Computed values

At the LDA level, the (10-10) surface of TlNO2 (space group P3121) (15.9 Å film) (remark: doubtful: the cells may differ in a second way, such as a distortion that only some of them made, so their differences needn't come from the stated change) shows an electron affinity χ of 3.7 eV.
At the r2SCAN level, the (010) surface of Cs2CaCd2S4 (space group C2/m) (8.4 Å film) shows an electron affinity χ of 2.4 eV.
According to HSE06, the InB2P2As(11-20) surface (space group P3m1, trigonal) (film thickness 5.2 Å) has an electron affinity χ of 4.3 eV.
At the HISS level, the (100) surface of Cs2MnF2Cl4 (space group I4/mmm) (10.3 Å film) shows an electron affinity χ of 5.9 eV.
At the HSE06 level, the Nb_Hf defect in a sheet of HfSHBr (1/9 substitution) (remark: doubtful) shows an electron affinity χ of 4.8 eV.
According to PBEsol, the ordered In0.6Al0.4As0.2Sb0.8(1 0 0) surface (space group C2, monoclinic) (film thickness 9.9 Å) has an electron affinity χ of 4.0 eV.
According to r2SCAN, the ordered ZnS0.5Te0.5(11-20) surface (space group R3m, rhombohedral) (film thickness 8.1 Å) has an electron affinity χ of 3.4 eV.
At the vdW-DF2 level, the cotunnite-type manganese difluoride(0 0 1) surface (space group Pnma, orthorhombic) (film thickness 6.9 Å) (remark: not the ground state) shows an electron affinity χ of 4.2 eV.
At the HLE17 level, the KCl2(0 0 1) surface (space group C2/m, monoclinic) (film thickness 8.8 Å) shows an electron affinity χ of 5.7 eV.
At the r2SCAN level, the RaMg2S3(0 1 0) surface (space group Immm, orthorhombic) (film thickness 5.2 Å) shows an electron affinity χ of 2.0 eV.
At the LDA level, the (110) surface of half-Heusler ScNiSb (space group F-43m) (10.7 Å film) shows an electron affinity χ of 3.8 eV.
At the MS1 level, a sheet of CDW phase of 1T-titanium diselenide (1-layer) shows an electron affinity χ of 5.2 eV.
At the HISS level, the Rb2AgCl7(0 1 0) surface (space group C2/m, monoclinic) (film thickness 10.3 Å) shows an electron affinity χ of 6.1 eV.
According to HISS, the V_I× defect (2-fold site) in a sheet of yttrium(III) iodide (YI3) (supercell of 32 atoms) (remark: doubtful) has an electron affinity χ of 3.5 eV.
According to HSE06, a (1 0 0)-oriented surface of dirubidium tetrachlorochromate (Rb2CrCl4) (space group I4/mmm, tetragonal) (film thickness 7.4 Å) has an electron affinity χ of 2.7 eV.
At the LDA level, the (100) surface of RbSiH3 (space group P21/m) (13.8 Å film) shows an electron affinity χ of 2.4 eV.
According to r2SCAN, the Rb2CaZn2S4(0 1 0) surface (space group C2/m, monoclinic) (film thickness 5.9 Å) has an electron affinity χ of 2.4 eV.
According to LDA, a sheet of HfSeHBr (space group R3m, rhombohedral) (layer count 2) (remark: doubtful) has an electron affinity χ of 5.5 eV.
At the r2SCAN+D3(BJ)-ATM level, the Ga2AlSb3(1 0 0) surface (space group Cmc21, orthorhombic) (film thickness 19.4 Å) shows an electron affinity χ of 3.8 eV.
At the LDA level, a sheet of bismuth telluride chloride (BiTeCl) (space group P63mc, hexagonal) (layer count 3) (remark: doubtful) shows an electron affinity χ of 4.2 eV.
At the HSE06 level, the Zn2VO4(1 0 0) surface (space group C2/m, monoclinic) (film thickness 10.2 Å) shows an electron affinity χ of 3.6 eV.
At the HISS level, the (101) surface of Rb4SSe (space group P4/mmm) (9.0 Å film) shows an electron affinity χ of 0.9 eV.
At the LDA level, a sheet of ordered TaWS3.5Se0.5 (space group Cm, monoclinic) (1-layer) (remark: doubtful) shows an electron affinity χ of 5.9 eV.
At the mBEEF level, the (010) surface of ScAgTe2O8 (space group Cmmm) (10.7 Å film) shows an electron affinity χ of 6.0 eV.